r2SCAN meta-GGA predicts that the V_{Rb}[0] defect in Rb2NaMnH6 (P-3m1) (60-atom cell) has a net μ_spin per cell of 13 μB.